Computed values

[HSE06 hybrid DFT] monoclinic V10Mo(100) surface [C2/m, No. 12], 10.6-Å-thick slab: calculated Eg = 0.00 eV
[HSE06 hybrid DFT] Sr4Ni2Pt6Si3Ge5 [Fmm2]: calculated Eg = 0.00 eV
[mBEEF] Ta2NbP [Cmcm], (010) surface, 4.8 Å film: calculated Eg = 0.00 eV
[r2SCAN meta-GGA] hexagonal TaWGe(10-10) surface [P-62m, No. 189], 6.1-Å-thick slab: calculated Eg = 0.00 eV
[HISS] tetragonal Ta2Ru3IrAl2(110) surface [P4mm, No. 99], 4.3-Å-thick slab: calculated Eg = 0.00 eV
[HSE06 hybrid DFT] trigonal AlB2P2Sb [P3m1, No. 156]: calculated Eg = 0.99 eV
[HISS] rhombohedral BaLaNO(11-20) surface [R3m, No. 160], 9.4-Å-thick slab: calculated Eg = 1.81 eV
[HSE12s] monoclinic Sc2Te3 [P21/m, No. 11]: calculated Eg = 0.99 eV
[HISS] perovskite InCrO3(001) surface, 10.3-Å-thick slab (remark: not the ground state): calculated Eg = 3.45 eV
[MVS] Cu3Zn [Pm-3m], (111) surface, 4.2 Å film: calculated Eg = 0.00 eV
[HSE06 hybrid DFT] monoclinic ScBi3S6 [P21/m, No. 11]: calculated Eg = 1.57 eV
[AM05] Cs2PdTe2 [Pbam]: calculated Eg = 1.03 eV
[DFT (PBEsol)] rhombohedral Cs5CuSb2(11-20) surface [R-3m, No. 166], 15.9-Å-thick slab: calculated Eg = 0.35 eV
[HSE06 hybrid DFT] Co5NiGa6, (010)-oriented slab, ~12 Å slab cut parallel to {110} of the cubic parent structure, with Fe occupying the outermost Co sites: calculated Eg = 0.00 eV
[HSE06 hybrid DFT] triclinic Au4In4Te3Se5 [P1, No. 1]: calculated Eg = 2.12 eV
[HISS] tetragonal Ag8Sn [I4/mmm, No. 139]: calculated Eg = 0.00 eV
[HSE06 hybrid DFT] K3WS4 [I-43m]: calculated Eg = 0.00 eV
[HSE06 hybrid DFT] FeRhPdZn [F-43m], (110) surface, 4.2 Å film: calculated Eg = 0.00 eV
[HSE06 hybrid DFT] monoclinic Ba2GeBi2(010) surface [C2/m, No. 12], 6.9-Å-thick slab: calculated Eg = 0.51 eV
[HSE06+D3] monoclinic AuPS2 [Pm, No. 6], two-dimensional structure, 1-layer-thick film: calculated Eg = 1.70 eV
[HSE06 hybrid DFT] tetragonal Mg2Sc3Zr [P4/mmm, No. 123]: calculated Eg = 0.00 eV
[HSE06 hybrid DFT] orthorhombic LaSeCl(100) surface [Pnma, No. 62], 11.3-Å-thick slab: calculated Eg = 2.13 eV
[HSE06 hybrid DFT] NbW2Mo, (010) film, about 9 Å thick (on the ordered crystal's own axes), with V for the outermost Mo: calculated Eg = 0.00 eV
[r2SCAN meta-GGA] RhCo2Al3 [P4/mmm], (110) surface, 8.2 Å film: calculated Eg = 0.00 eV